With r²SCAN+D3(BJ)-ATM, we obtain for the (110) surface of MoRu (Pm-3m) (13.2 Å film) (remark: doubtful: the cells may differ in a second way, such as a distortion that only some of them made, so their differences needn't come from the stated change) a surface energy of 1.86 J m⁻².
With LDA, we obtain for a (11-20)-oriented surface of ordered In0.5Al0.5As0.5Sb0.5 (#160) (d_slab = 3.9 Å) a valence band maximum below the vacuum level of 5.02 eV.